Simulation summary

CuGa2O4H [P1, #1] / r2SCAN+D4 / net magnetic moment μ 0.00 μB per atom